r2SCAN meta-GGA gives Sn₂AuSr (space group P2₁/m) an average volume per atom of 28 Å3/atom.
r2SCAN meta-GGA gives Zr₃BS₂ (space group C2/m) an average volume per atom of 17 Å3/atom.